Calculated properties

orthorhombic MoCaO₃ by r2SCAN+U => density ρ 5.10 g cm⁻³, E_compound − E_competing phases 6 meV/atom; vs lab value: density = 5.171 g/cm³ (perovskite type, X-ray cell volume)
CdPbCa₃S₅ (Cm, #8) by r2SCAN => density ρ 4.27 g cm⁻³, E_compound − E_competing phases 44 meV/atom, cohesive energy (E_coh) 4.22 eV atom⁻¹
Ba2LaC10O3 (Pmmn) by r2SCAN => density ρ 4.23 g cm⁻³, E_compound − E_competing phases 2 meV/atom, cohesive energy (E_coh) 6.92 eV atom⁻¹, density of states at the Fermi level 0.17 per eV per atom
ZnNiLi₂As₂ (P-4m2, #115) by r2SCAN+rVV10 => density ρ 5.11 g cm⁻³, cohesive energy (E_coh) 3.10 eV atom⁻¹, density of states at the Fermi level 0.383 per eV per atom
Mn2Pd3Pb (Pmmm) by r2SCAN => density ρ 10.50 g cm⁻³, cohesive energy (E_coh) 3.97 eV atom⁻¹, density of states at the Fermi level 0.276 per eV per atom
CeSi (Pnma, #62) by r2SCAN => density ρ 5.71 g cm⁻³, cohesive energy (E_coh) 5.06 eV atom⁻¹, density of states at the Fermi level 1.019 per eV per atom; vs lab value: density = 5.67 g/cm³ (X-ray density)
AlPdO₂ (R-3m, #166) by r2SCAN => density ρ 6.63 g cm⁻³, E_compound − E_competing phases -11 meV/atom, cohesive energy (E_coh) 5.57 eV atom⁻¹, density of states at the Fermi level 0.11 per eV per atom
CuSrO₂ (Cmcm, #63) by r2SCAN+U+rVV10 => density ρ 5.40 g cm⁻³, E_compound − E_competing phases -1 meV/atom; vs lab value: density = 5.32 g/cm³ (single crystal, X-ray density)
Bi₂LaO₄I (P4/mmm, #123) by r2SCAN+rVV10 => density ρ 8.05 g cm⁻³, E_compound − E_competing phases -66 meV/atom, cohesive energy (E_coh) 4.88 eV atom⁻¹
MgCa₂Te₃ (C2/m, #12) by r2SCAN+rVV10 => density ρ 4.50 g cm⁻³, E_compound − E_competing phases 32 meV/atom, cohesive energy (E_coh) 3.89 eV atom⁻¹
SnTe₂ (P-3m1, #164) by r2SCAN => density ρ 6.03 g cm⁻³, E_compound − E_competing phases 48 meV/atom, cohesive energy (E_coh) 2.73 eV atom⁻¹, density of states at the Fermi level 0.29 per eV per atom
AlLi₃Cs₄As₂Te₂ (Pccm, #49) by r2SCAN+rVV10 => density ρ 4.34 g cm⁻³, E_compound − E_competing phases 17 meV/atom, cohesive energy (E_coh) 2.92 eV atom⁻¹
Ag₁₁ScRuO₁₆P₃ (P1, #1) by r2SCAN => density ρ 6.20 g cm⁻³, E_compound − E_competing phases 109 meV/atom, cohesive energy (E_coh) 4.29 eV atom⁻¹
Ta₄In₄LaBa₇O₂₄ (P-42m, #111) by r2SCAN => density ρ 7.77 g cm⁻³, E_compound − E_competing phases 67 meV/atom, cohesive energy (E_coh) 6.14 eV atom⁻¹, density of states at the Fermi level 0.21 per eV per atom
TeS₂ (P-3, #147) by rev-vdW-DF2 => density ρ 4.28 g cm⁻³
Mg₃Li₂Ge₂Se₈ (P2₁, #4) by r2SCAN => density ρ 3.74 g cm⁻³, E_compound − E_competing phases 34 meV/atom, cohesive energy (E_coh) 3.41 eV atom⁻¹
Sm2O2(CO3) (Pbcn) by r2SCAN => density ρ 6.23 g cm⁻³, E_compound − E_competing phases 41 meV/atom
Fe5V(PO4)6 (R3) by r2SCAN+U => density ρ 3.47 g cm⁻³, E_compound − E_competing phases 26 meV/atom
InGa2AlO6 (Pbcn) by r2SCAN => density ρ 5.76 g cm⁻³, E_compound − E_competing phases 67 meV/atom, cohesive energy (E_coh) 5.14 eV atom⁻¹
Ga₂InOs (Pmn2₁, #31) by r2SCAN+rVV10 => density ρ 9.58 g cm⁻³, E_compound − E_competing phases 16 meV/atom, cohesive energy (E_coh) 4.51 eV atom⁻¹
RuCu₂Cl₅ (Cm, #8) by revTPSS => density ρ 4.01 g cm⁻³, density of states at the Fermi level 0.65 per eV per atom
Er₂SrSe₄ (Pnma, #62) by r2SCAN+rVV10 => density ρ 6.53 g cm⁻³, E_compound − E_competing phases -35 meV/atom; vs lab value: density = 6.44 g/cm³ (CaFe2O4 type, X-ray density)
AgTeS (P213) by r2SCAN+rVV10 => density ρ 6.27 g cm⁻³, E_compound − E_competing phases 35 meV/atom, cohesive energy (E_coh) 2.95 eV atom⁻¹, density of states at the Fermi level 0.57 per eV per atom
AuNaCs₃ (Cmcm, #63) by r2SCAN+rVV10 => density ρ 3.15 g cm⁻³, E_compound − E_competing phases 33 meV/atom, cohesive energy (E_coh) 1.56 eV atom⁻¹, density of states at the Fermi level 0.60 per eV per atom